Simulation summary

crystal & system & method & remark & core-level C 1s binding-energy shift (relative to C bonded to 3 H and N in gaseous HfCp(NMe2)3) [eV] \\
\hline
α-cristobalite SiO2(101) with 4.9 single silanols per nm² & C atom (in C9H17HfN2; bonded to 3 H and N; one of 4 alike) of the adsorbed product of the step O-H* + HfCp(NMe2)3 → O-Hf(C5H5)(NMe2)2* + HNMe2, coverage 0.61 per nm² & PBEsol ΔSCF on r2SCAN+rVV10 geometries & not checked against measurements; the product may have lower forms & 0.34 \\